{"formula": "monoclinic ZrO2", "sg": "P21/c", "case": "interstitial Na, in the lowest form on its migration path", "xc": "HSE06", "remark": "a rival form or path lies close; not checked against measurements", "lowest principal value of the elastic dipole (positive if it expands the crystal) (charge +1, Fermi level at the valence band top) [eV]": 3.3, "middle principal value of the elastic dipole (positive if it expands the crystal) (charge +1, Fermi level at the valence band top) [eV]": 11.0, "highest principal value of the elastic dipole (positive if it expands the crystal) (charge +1, Fermi level at the valence band top) [eV]": 14.3}
{"formula": "InP (F-43m) at 6.25% Ge occupancy of the In site (1.2×10²¹ Ge atoms per cm³)", "case": "ordered neutral dopants, r2SCAN+rVV10 lattice parameters of the pristine host, spin-orbit coupling neglected", "xc": "TASK on r2SCAN geometries", "remark": "not checked against measurements; its carriers are neither clearly free nor bound", "shift of the valence band edge on doping (aligned at the host's cores) [eV]": -0.058, "spectral weight kept by the valence band edge [%]": 98, "share of the valence band edge on Ge [%]": 0.6, "spin splitting of the valence band edge (minority minus majority) [eV]": 0.034}
{"formula": "wurtzite ZnO", "sg": "P6_3mc, No. 186", "case": "interstitial H next to Mg substituting for Zn, charge +1, Cs symmetry, local vibrational mode: the 6th highest of 7 found about its light atoms, in a phonon gap", "xc": "r2SCAN", "share of the mode's kinetic energy (on the defect's Mg)": 0.36, "share of the mode's kinetic energy (on an O 1.94 Å from the defect's Mg, the higher in share of 2 such)": 0.09, "share of the mode's kinetic energy (on an O 1.94 Å from the defect's Mg, the lower in share of 2 such)": 0.09, "share of the mode's kinetic energy (on a nearby Zn, the higher in share of 2 such)": 0.08, "share of the mode's kinetic energy (on a nearby Zn, the lower in share of 2 such)": 0.08, "angle of the motion from the c axis (for the defect's Mg) [degrees]": 89}
{"formula": "AlN(0001) with 75% of the surface Al atoms bearing NH2 and 25% bearing NH3", "case": "bis(acetylacetonato)dicarbonylruthenium adsorbed, supercell area of 1.00 nm²", "xc": "optB88-vdW//r2SCAN+rVV10", "remark": "not checked against measurements; crowded by its periodic images; the polar slab has an unscreened field", "molecular adsorption energy (negative if bound) [eV]": -0.95}
{"formula": "amorphous In-Ga-Zn oxide (In:Ga:Zn = 1:1:2)", "case": "H atom (neighbours In at 1.82 Å (which has 4 O), In at 1.87 Å (5 O), Zn at 2.20 Å (4 O); nearest O at 2.36 and 2.46 Å) at interstitial H (charge -1; as H on metal; nearest metals In at 1.8 Å, In at 1.9 Å, Zn at 2.2 Å, Zn at 2.9 Å and Zn at 3.2 Å)", "xc": "HSE06 on r2SCAN geometries", "remark": "such values missed their lab check, which had only other elements; a learned potential made the glass; usually not the lowest form at this charge; includes a lasting rearrangement of the glass", "quadrupole coupling C_Q of ²H [MHz]": 0.072, "field-gradient asymmetry η": 0.37}
{"formula": "perovskite AgTaO3", "case": "stress-free, space group R-3c, pseudocubic axes a ≤ b ≤ c", "xc": "LDA", "remark": "the same calculation in r2SCAN+rVV10 missed its lab check; the soft mode is very sensitive to the pseudopotentials", "soft-mode frequency along a [cm-1]": 52, "soft-mode frequency along b [cm-1]": 52, "soft-mode frequency along c [cm-1]": 52, "soft-mode share of the ionic permittivity along a": 0.13, "soft-mode share of the ionic permittivity along b": 0.13, "soft-mode share of the ionic permittivity along c": 0.43}
{"formula": "NaPd3O4", "sg": "Pm-3n, No. 223", "case": "structure optimized with r2SCAN", "xc": "LAK", "product ρλ of resistivity and mean free path (constant mean free path) [×10⁻¹⁶ Ω m²]": 21.8}
{"formula": "HexSH adsorbed on Ru(0001), with a full layer of H in fcc hollows", "case": "associative (non-dissociative) adsorption at 0.99 nm⁻²", "xc": "r2SCAN+rVV10", "remark": "not checked against measurements", "adsorption energy (negative if bound) [eV]": -0.80}
{"formula": "gas-phase reaction BiMe → Bi + Me", "xc": "a collision-limit estimate on ωB97M(2)//PBE0-D3(BJ)", "remark": "not checked against measurements", "log10 of an upper bound on the high-pressure rate constant in s⁻¹ (200 °C)": -3.0, "log10 of an upper bound on the high-pressure rate constant in s⁻¹ (300 °C)": 0.3, "log10 of an upper bound on the high-pressure rate constant in s⁻¹ (400 °C)": 2.6}
{"formula": "β-Si3N4", "case": "Hf substituting for Si, ground-state structure at each charge state q", "xc": "r2SCAN", "remark": "not checked against measurements", "transition level above valence band (0/-1) [eV]": 4.08, "pressure coefficient of the transition level's height above the valence band (0/-1) [meV/GPa]": 10, "pressure coefficient of the transition level's depth below the conduction band (0/-1) [meV/GPa]": 5}
{"formula": "vacuum-separated Hf0.5Zr0.5O2 (111) slab containing 5 cation planes and constructed from the non-centrosymmetric orthorhombic structure (space group Pca2_1)", "case": "polar axis [001], Hf planes alternating with Zr planes, NH-for-O substitution at a coverage of 2 per 45 Å² on each surface", "xc": "r2SCAN+rVV10", "remark": "not checked against measurements", "spacing between cation layers 1 and 2 (counted from the polarization's positive face) [Å]": 2.954, "spacing between cation layers 2 and 3 (counted from the polarization's positive face) [Å]": 2.965, "spacing between cation layers 3 and 4 (counted from the polarization's positive face) [Å]": 2.966, "spacing between cation layers 4 and 5 (counted from the polarization's positive face) [Å]": 2.894}
{"formula": "gas-phase dissociative electron attachment e⁻ + SiH2(SMe2) → SiH(SMe2)⁻ + H", "xc": "PBE0-D3(BJ)//ωB97X-D3(BJ)", "remark": "not checked against measurements", "thermochemical threshold energy at 0 K [eV]": 2.64}
{"formula": "non-crystalline In–Ga–Zn oxide with [In]:[Ga]:[Zn] = 2:2:1", "case": "Ga atom (bonded to 5 O at 1.87 to 1.97 Å), defect-free quenched configuration #6", "xc": "HSE06 on r2SCAN geometries", "remark": "such values missed their lab check; a learned potential made the glass", "quadrupole coupling C_Q of ⁷¹Ga [MHz]": 16.9}
{"formula": "an isolated pair of neutral Zn and Hf atoms", "case": "lowest electronic state found, head-on collision, by centre-of-mass energy", "xc": "scalar-relativistic r2SCAN", "remark": "not checked against measurements", "distance of closest approach (at 300 eV) [Å]": 0.865, "distance of closest approach (at 1000 eV) [Å]": 0.651, "distance of closest approach (at 3000 eV) [Å]": 0.4763}
{"formula": "gaseous MoH2(CH3)Cp", "xc": "r2SCAN-D4//ωB97X-D3(BJ)", "energy of the triplet relative to the singlet [kJ/mol]": 24.5}
{"formula": "OH-terminated amorphous HfO2 (6.7 OH nm⁻²)", "case": "surface Hf atom (bonded to 6 O, and to F of the adsorbate; 3.1 Å below the adsorbate-free surface's top heavy atom) beside intact adsorbed XeF2, θ = 0.84 nm⁻²", "xc": "HSE06 ΔSCF on r2SCAN+rVV10 geometries", "remark": "its lab check passed, but had no case like this; one small patch, and a learned potential made the glass; at best metastable, as a reacted form is lower; less sure for a transition metal in a compound", "core-level Hf 4f7/2 binding-energy shift (relative to the substrate's own line) [eV]": 0.45}